Formula  Symmetry  Case  Functional  Remark  Result
m-hafnia  -  Al_Hf-Cuᵢ pair, defect charge of -2  r²SCAN  such values missed their lab check, which had only other elements  initial-state shift in Hf 4f core-electron binding energy (ΔCEBE) from its perfect-crystal value, for a single atom 3.0 Å from the defect center -0.75 eV; initial-state shift in Hf 4f core-electron binding energy (ΔCEBE) from its perfect-crystal value, for a single atom 3.3 Å from the defect center -0.32 eV; initial-state shift in Hf 4f core-electron binding energy (ΔCEBE) from its perfect-crystal value, for a single atom 3.7 Å from the defect center -0.86 eV; initial-state shift in Hf 4f core-electron binding energy (ΔCEBE) from its perfect-crystal value, for a single atom 4.0 Å from the defect center -0.55 eV; initial-state shift in Hf 4f core-electron binding energy (ΔCEBE) from its perfect-crystal value, for a single atom 5.7 Å from the defect center -0.57 eV; initial-state shift in Hf 4f core-electron binding energy (ΔCEBE) from its perfect-crystal value, for a single atom 5.9 Å from the defect center -0.54 eV
amorphous SiO₂ surface with 4.1 OH groups per nm²  -  band of the O-H stretch of hydrogen-bonded OH bonded to Si (2 modes per cell) at the reacting site before the step O-H* + O-MoOCl3* → (O)2MoOCl2* + HCl (earlier: MoOCl4 binds at O-H and loses Cl as HCl), A_cell = 1.5 nm²  rev-vdW-DF2  not checked against measurements; one small patch, and a learned potential made the glass  per-cell infrared absorption intensity for light polarized normal to the surface 150 km/mol
ZrO₂(1̄11) (monoclinic, clean surface)  -  Se atom (in HSe; bonded to H, and to 2 Zr of the surface) of reacted H2Se (split into HSe (on Zr) and H (on O)), areal coverage of 0.75 per square nanometer  PBEsol ΔSCF on r²SCAN+rVV10 geometries  not checked against measurements; other products may be lower  Se 3d5/2 XPS peak shift in binding energy, referenced to Se with 2 bonded H neighbours in H₂Se vapour -3.11 eV
4H-silicon carbide  -  C_Si-Ga_Si pair, 4H polytype, charge 0, Cs symmetry, local vibrational mode: the 3rd highest of 3, mostly of atoms other than the defect's C, in a phonon gap  r²SCAN  its lab check passed, but had no case like this  harmonic frequency ω 662 cm⁻¹; harmonic LVM frequency (defect carbon as ¹³C instead of ¹²C) 661 cm⁻¹; harmonic LVM frequency ω with ¹³C instead of ¹²C at one neighbour 1.69 Å from the defect C atom 651 cm⁻¹
bare CoSi2(111), ending in a Si-Co-Si trilayer  -  I atom (bonded to Ti) of intact adsorbed TiI4, coverage 0.91 per nm²  PBEsol ΔSCF on r²SCAN+rVV10 geometries  its lab check passed, but had no case like this; partly dissociated, with a bond stretched by over 18%; at best metastable, as a reacted form is lower  I 3d5/2 binding energy (referenced to the Fermi level, calibrated to one measured line) 619.14 eV
gallium antimonide (GaSb)  F4̄3m  primary knock-on antimony atom, [1 0.08 0.09] recoil in a 144-atom cell at 0 K, 4-fold Ga coordination, launched 55° from the vector to a bonded neighbour, initial line of flight passing 1.6 Å from the Ga atom 4.8 Å ahead  r²SCAN molecular dynamics  -  maximum PKA displacement at a recoil energy of 15.7 eV 5.78 Å; maximum PKA displacement at a recoil energy of 17.2 eV 6.10 Å
a-Si:H (10% H, H₁₂Si₁₀₈ cell)  -  reaction Si-H + HBr → Si-Br + H2 of one molecule with one Si-H bond, at one 1.5 Å bond picked as typical, with the attacked Si bonded to H at 1.50, Si at 2.33, Si at 2.35 and Si at 2.48 Å, and the leaving H to 1 Si, at the transition state  r²SCAN+rVV10  a learned potential made the glass  partial charge of the attacked silicon from Bader analysis 0.12 e; Bader charge q(H) of the leaving atom -0.30 e; Bader charge on the Br atom of the molecule -0.55 e; net atomic charge of the transferred H from Bader analysis 0.15 e
gaseous InCl3(NMe3)  -  name: trichloro(trimethylamine)indium  binary-encounter-Bethe (BEB) theory on G0W0 levels//ωB97X-D3(BJ)  not checked against measurements  position of the maximum in the electron ionisation cross-section 74 eV
bare GaN(10-10)  -  band of the Ga-Cl stretch of Cl bonded to Ga (one mode per cell) at the reacting site after the step HfCl4 → HfCl3* + Cl*, 1.0 nm² cell  r²SCAN+rVV10  not checked against measurements; the product may have lower forms; less sure, as it couples to atoms that were held  per-cell infrared absorption intensity for light polarized normal to the surface 1.5 km/mol
magnesium oxide (MgO)  -  Alᵢ defect, 1×10²⁰ cm⁻³ of defects in the +1 charge state, neglecting phonon-carrier scattering  r²SCAN + T-matrix and Boltzmann transport  this method missed its lab check on dopants that give free carriers; the defect's scattering is probably a little low  mean inverse phonon lifetime at 2 THz from defect-induced force-constant changes alone 11 ns⁻¹; mean inverse phonon lifetime at 3 THz from defect-induced force-constant changes alone 99 ns⁻¹; mean inverse phonon lifetime at 4 THz from defect-induced force-constant changes alone 370 ns⁻¹; mean inverse phonon lifetime at 6 THz from defect-induced force-constant changes alone 320 ns⁻¹; mean inverse phonon lifetime at 8 THz from defect-induced force-constant changes alone 310 ns⁻¹; mean inverse phonon lifetime at 12 THz from defect-induced force-constant changes alone 320 ns⁻¹
ZnEt2 adsorbed on bare Ge(111), with adatoms and rest atoms (2×2)  -  coverage 0.60 per nm², reacted: split into ZnC2H5 (on Ge) and C2H5 (on Ge), 1 Zn-C bond opened  ωB97M-V//r²SCAN+rVV10  the same calculation in r2SCAN+rVV10 missed its lab check; other products may be lower  reactive chemisorption energy, gas-phase reference (negative = exothermic) -2.26 eV
β-silicon nitride  -  substitutional vanadium on the silicon site, charge 0, spin 1/2, about Cs symmetry, nucleus: Si with 4 N at 1.71 to 1.74 Å, 2.96 Å from the atom with the most spin, mean of 2 alike  DD-PBE0 on HSE06 geometries  the isotropic part lacks core polarization  ²⁹Si isotropic hyperfine coupling constant -20.5 MHz; ²⁹Si anisotropic hyperfine parameter b (with A∥ = a + 2b) -1.65 MHz
the gas-phase dissociative ionization e⁻ + SbH2(NHtBu) → SbH(NHtBu)⁺ + H + 2 e⁻  -  -  CCSD(T)//ωB97X-D3(BJ)  not checked against measurements  thermochemical threshold at 0 K 9.30 eV
atomic F adsorbed on Si-terminated MnP-type RhSi(011) (axes b < a < c) precovered with 7.6 F per nm²  -  1.58 nm² cell  RPBE//rev-vdW-DF2  the same calculation in rev-vdW-DF2 missed its lab check on clean surfaces; the surface itself rearranges; the layer rearranges into a higher form than its reference, and a lower one may exist; an adsorbed state may be short-lived; the search may have missed a lower arrangement of the layer  Ead (negative = bound) -4.59 eV; coverage-induced change in adsorption energy from the clean surface (positive if weaker) 0.50 eV
the reaction SiH3CH3* → SiH2CH3* + H* on Si-terminated TaSi2(10-12) precovered with 17.7 Ta per nm²  -  1.53 nm² cell  rev-vdW-DF2  this method missed its lab check on clean surfaces' barriers; it may split as it lands; the layer has a lower arrangement that the search missed; further bonds break past the saddle  transition-state energy relative to the adsorbed reactant 0.30 eV
gaseous AlCl(NH2)2  -  name: diamidochloroaluminium  G0W0@ωB97X-D3(BJ)//ωB97X-D3(BJ)  not checked against measurements  EB of occupied level 2 (numbered from the HOMO, degenerate levels grouped) 10.6 eV; EB of occupied level 3 (numbered from the HOMO, degenerate levels grouped) 11.8 eV; EB of occupied level 4 (numbered from the HOMO, degenerate levels grouped) 12.1 eV; EB of occupied level 5 (numbered from the HOMO, degenerate levels grouped) 13.2 eV; EB of occupied level 6 (numbered from the HOMO, degenerate levels grouped) 14.0 eV; EB of occupied level 7 (numbered from the HOMO, degenerate levels grouped) 15.8 eV